First-principles data

DD-PBE0 on HSE06 geometries run on rutile germanium dioxide (P42/mnm), N_O defect, charge 0, spin 1/2, about C2v symmetry, nucleus: Ge with 5 O at 1.86 to 1.92 Å and 1 N at 1.91 Å, 1.91 Å from the atom with the most spin, mean of 2 alike finished: quadrupole coupling eQVzz/h of ⁷³Ge = 33.6 MHz, net spin on the atom (in its Voronoi cell) = -0.006 electrons
DD-PBE0 on HSE06 geometries run on alpha-Al2O3 (R-3c), Ge on Al's site next to interstitial H, charge -1, spin 1/2, about C3 symmetry, nucleus: Ge with 1 H at 1.48 Å and 3 O at 1.95 Å, part of the defect and with the most spin finished: quadrupole coupling eQVzz/h of ⁷³Ge = 126 MHz, net spin on the atom (in its Voronoi cell) = 0.478 electrons
HSE06 run on quartz (silica) (P3221), F_O-Ge_Si associate, charge 0, spin 1/2, about C1 symmetry, nucleus: Ge with 3 O at 1.75 to 1.77 Å, part of the defect and with the most spin finished: quadrupole coupling eQVzz/h of ⁷³Ge = -8.28 MHz, field-gradient asymmetry η = 0.37, net spin on the atom (in its Voronoi cell) = 0.540 electrons, net s spin on the atom (in its PAW sphere) = 0.201 electrons, net p spin on the atom (in its PAW sphere) = 0.182 electrons, net d spin on the atom (in its PAW sphere) = 0.008 electrons
PBEsol on HSE06 geometries run on gallium nitride (GaN), Ge_Ga-Vac_Ga associate, charge 0, spin 1, about C1 symmetry, nucleus: Ge with 4 N at 1.79 to 1.91 Å, part of the defect, 5.12 Å from the atom with the most spin finished: quadrupole coupling eQVzz/h of ⁷³Ge = 34.6 MHz, net spin on the atom (in its Voronoi cell) = 0.000 electrons
PBEsol on HSE06 geometries run on wurtzite AlN (P63mc), Ge on N's site, charge +1, spin 1, about Cs symmetry, nucleus: Ge with 4 Al at 2.28 to 2.42 Å, part of the defect and with the most spin finished: quadrupole coupling eQVzz/h of ⁷³Ge = 129 MHz, net spin on the atom (in its Voronoi cell) = 0.859 electrons
DD-PBE0 on HSE06 geometries run on beta-Si3N4 (P63/m), Ge on Si's site next to interstitial H, charge 0, spin 1/2, about Cs symmetry, nucleus: Ge with 3 N at 1.85 to 1.88 Å, part of the defect and with the most spin (remark: this charge is never the stable one) finished: quadrupole coupling eQVzz/h of ⁷³Ge = 15.3 MHz, net spin on the atom (in its Voronoi cell) = 0.515 electrons